HSE06@PBE predicts that the (110) surface of LiInO2 in I41/amd (4.6 Å film) has an electron affinity of 3.7 eV.